First-principles data

beta-trisilicon tetranitride, Pt incorporated on the Si sublattice (Pt(Si)), total magnetization (μB): 1 for q = -1, 0 for q = -2; HISS (remark: the spin is unsure; such values missed their lab check); FWHM at 0 K of the luminescence from electron capture by a centre of charge -1 0.47 eV; emission linewidth at 0 K for hole capture by the -2 charge state 0.50 eV
baddeleyite-type hafnium(IV) oxide, W incorporated on the Hf sublattice (W(Hf)), total magnetization (μB): 0 for q = +2, 1 for q = +1; DD-r2SCAN (remark: such values missed their lab check); FWHM at 0 K of the luminescence from electron capture by a centre of charge +2 0.57 eV
diamond cubic elemental silicon, divacancy (V2) (v(Si)–v(Si)), total magnetization (μB): 0 for q = 0, 1 for q = -1; HISS (remark: may be a broken-symmetry spin state; the spin is unsure; such values missed their lab check); FWHM at 0 K of the luminescence from electron capture by a centre of charge 0 0.09 eV
zincblende Si0.5Ge0.5, interstitial Zn (Zn(i)), ordered compound, not a random alloy, M_tot(q = +1) = 1 μB, M_tot(q = 0) = 0 μB; DD-r2SCAN (remark: such values missed their lab check); FWHM at 0 K of the luminescence from electron capture by a centre of charge +1 0.05 eV; emission linewidth at 0 K for hole capture by the 0 charge state 0.05 eV
ordered Hf0.5Zr0.5O2 (Pc, No. 7), missing Zr atom (v(Zr)), spin magnetic moments of 1 and 0 μB in charge states -3 and -4, respectively, metastable in charge state -4; HSE (remark: one charge is never the lowest (negative U); such values missed their lab check); FWHM at 0 K of the luminescence from electron capture by a centre of charge -3 0.62 eV
diamond-cubic Ge (Fd-3m), interstitial Ti, net spin 2 μB at charge +2 and 3 μB at charge +1; HSE (remark: such values missed their lab check); FWHM at 0 K of the luminescence from electron capture by a centre of charge +2 0.07 eV; emission linewidth at 0 K for hole capture by the +1 charge state 0.07 eV
monoclinic zirconium(IV) oxide, Os incorporated on the Zr sublattice (Os(Zr)), spin magnetic moments of 1 and 0 μB in charge states -3 and -4, respectively, metastable in charge state -3; HSE (remark: one charge is never the lowest (negative U); the host also self-traps holes; such values missed their lab check); emission linewidth at 0 K for hole capture by the -4 charge state 0.51 eV
monoclinic gallium sesquioxide, interstitial N (N(i)), spin magnetic moments of 1 and 2 μB in charge states +2 and +1, respectively, metastable in charge state +2; HISS (remark: such values missed their lab check); FWHM at 0 K of the luminescence from electron capture by a centre of charge +2 0.52 eV